crystal; symmetry; system; theory; remark; result
tetragonal ScAlN2; P4/mmm; -2.4% biaxial strain in the (001) plane; HSE06; -; "a-axis length 2.971 angstrom; cell parameter along the c axis 4.388 angstrom; theoretical density 4.287 g/cc; ⟨dNN⟩ 2.101 angstrom; shortest Sc–neighbor distance in the first coordination shell 2.101 angstrom; d_max from Sc to its first coordination shell 2.194 angstrom"
monoclinic In3GaSe3S; Cm; +1.5% uniaxial strain along [001], other dimensions held; SevenNet-0+D3(BJ) (machine-learned potential); without LO-TO splitting; maximum zone-center phonon frequency (no LO-TO splitting) 262 cm⁻¹